Rb2InBiBr5Cl (space group P1, triclinic) by HSE06 => formation energy per atom -1.33 eV atom⁻¹
ZrSeTe (space group P63mc, hexagonal) by LDA (remark: doubtful: it includes the strain energy of another functional's geometry) => formation energy per atom -1.14 eV atom⁻¹
Pb3P2Se6 (space group P-3) by GGA-PBEsol => formation energy per atom -0.27 eV atom⁻¹
Y4InSe3 (space group I4/mmm, tetragonal) by LDA (remark: doubtful: it includes the strain energy of another functional's geometry) => formation energy per atom -1.57 eV atom⁻¹
MoRuGe4 (space group P21/m, monoclinic) by r²SCAN => formation energy per atom -0.08 eV atom⁻¹
RbTl2ClBr2 (space group Cm, monoclinic) by r2SCAN+SOC (remark: doubtful: it includes the strain energy of another functional's geometry) => formation energy per atom -1.38 eV atom⁻¹
SrCa2Zn5Ga4 (space group C2, monoclinic) by HSE06 => formation energy per atom -0.32 eV atom⁻¹
Zr2PdGa (space group P4/mmm, tetragonal) by HSE06 (remark: doubtful: it includes the strain energy of another functional's geometry) => formation energy per atom -0.64 eV atom⁻¹
Fe12Ir2AlSn (space group P2/m, monoclinic) by MACE-MPA-0 (machine-learned potential) => formation energy per atom -0.02 eV atom⁻¹
Cr2Pd5Pt (space group I4/mmm, tetragonal) by MACE-MPA-0 (machine-learned potential) (remark: not the ground state) => formation energy per atom -0.12 eV atom⁻¹
FeNi2O4 (space group Fd-3m, cubic) by GGA-PBEsol (remark: doubtful: two programs disagree under PBEsol) => formation energy per atom -0.93 eV atom⁻¹
Li2CaAg2As2 (space group R-3m, rhombohedral) by GAM (remark: doubtful: it includes the strain energy of another functional's geometry) => formation energy per atom -0.25 eV atom⁻¹
GdYSc2O6 (space group Pmn21, orthorhombic) by HSE06 => formation energy per atom -3.69 eV atom⁻¹
Y2FeC2 (space group C2/m) by GGA-PBEsol => formation energy per atom -0.36 eV atom⁻¹
BaInGa2Ge (space group C2) by HSE06 (remark: doubtful: it includes the strain energy of another functional's geometry) => formation energy per atom -0.39 eV atom⁻¹
Ca2Pd3Ga (space group R-3m, rhombohedral) by r²SCAN => formation energy per atom -0.81 eV atom⁻¹